Simulation summary

MoCo2Al (Fm-3m) by r2SCAN => mean atomic volume 12.6 Å³ per atom
Co2PdNi6 (C2/m), (001) surface, 21.3 Å film by SevenNet-l3i5 (machine-learned potential) => surface formation energy 2.75 J/m^2
calcium gold zinc silicide (Ca2AuZn4Si3) (No. 115), hafnium on the calcium site, 1 out of 8 by r2SCAN => density of states within about 0.4 eV of the Fermi energy 0.238 states/eV per atom
copper indium sulfide (CuInS2) (No. 160), nitrogen on the sulfur site (next to 1 Cu and 3 In), 1 out of 14 by MACE-MPA-0 (machine-learned potential) => energy of substitution 1.35 eV